With r²SCAN+D3(BJ), we obtain for TiSn₄S₄Se₆ in P3m1 (+2.25% biaxial strain in the (0001) plane) (remark: without LO-TO splitting) a highest optical phonon frequency at Γ of 323 cm-1. Calculations on Li2SnGeSe3S in Cm (+1.6% biaxial strain in the (100) plane) with r2SCAN meta-GGA (remark: without LO-TO splitting) yield a highest optical phonon frequency at Γ of 348 cm-1. Calculations on K2TlInCl8 in I-4 (at 3 GPa) with DFT (PBEsol) (remark: without LO-TO splitting) yield a highest optical phonon frequency at Γ of 323 cm-1. With r2SCAN meta-GGA, we obtain for Sn₂Sr₄TeSe₅ in C2/m (remark: without LO-TO splitting) a highest optical phonon frequency at Γ of 178 cm-1. Calculations on Al₃B₄N₇ in R3m with DFT (PBEsol) (remark: without LO-TO splitting) yield a highest optical phonon frequency at Γ of 1223 cm-1. With DFT (PBEsol), we obtain for La2NiZn in Amm2 (+3% biaxial strain in the (001) plane, other dimensions held) (remark: without LO-TO splitting) a highest optical phonon frequency at Γ of 163 cm-1. With DFT (PBEsol), we obtain for B4P2AsSb in Amm2 (remark: without LO-TO splitting) a highest optical phonon frequency at Γ of 746 cm-1. With PET-OMat-S (machine-learned potential), we obtain for LaPtCu2 in R3m (remark: without LO-TO splitting) a highest optical phonon frequency at Γ of 209 cm-1. Calculations on AlGa₃NSb₃ in Pmm2 with DFT (PBEsol) (remark: without LO-TO splitting) yield a highest optical phonon frequency at Γ of 343 cm-1. Calculations on CdHg5S4Te2 in P3m1 with Stillinger-Weber (force field) (remark: without LO-TO splitting) yield a highest optical phonon frequency at Γ of 356 cm-1. With MACE-MPA-0 (machine-learned potential), we obtain for cubic Laves phase Ni₂Gd (remark: without LO-TO splitting) a highest optical phonon frequency at Γ of 222 cm-1. With PET-OMat-S (machine-learned potential), we obtain for SnCuNiMg in F4̄3m (remark: without LO-TO splitting) a highest optical phonon frequency at Γ of 254 cm-1.